Formula & Symmetry & System & Method & Remark & Result \\
\hline
Cs$_{2}$As$_{3}$ & Fmmm, orthorhombic & As$_{\mathrm{i}}^{0}$ defect, supercell size: 30 atoms & r²SCAN+D4 & - & cell spin magnetic moment 1 μ_B; maximum site-projected spin moment 0.141 μ_B \\
CrPd$_{4}$ & I4/m, tetragonal & (001) face, film 3.9 angstroms in thickness & r²SCAN+rVV10 & not the ground state & WF 4.86 eV \\
Sc$_{2}$Se$_{3}$ & C2/c, monoclinic & - & r2SCAN meta-GGA & - & unit cell dimension a 6.745 Å; lattice constant b 11.49 Å; cell length c 6.635 Å \\
InGa$_{5}$Sb$_{6}$ & P$\bar{4}$m2, tetragonal & Hg$_{\mathrm{Ga}}$ defect (site 3 of 3), substitution level 1/10 & r2SCAN meta-GGA & - & unit cell dimension a 4.386 Å; cell length c 18.84 Å; mean dopant-site bond length (CN = 4) 2.770 Å; change in average atomic volume 1.215 % \\